DFT results

| Compound | Space group | Method | Mean atomic volume [Å3/atom] |
|---|---|---|---|
| CuAg | Pm-3m | optB88-vdW | 15.0 |
| NiZnO2 | #8 | GGA-PBEsol | 11.2 |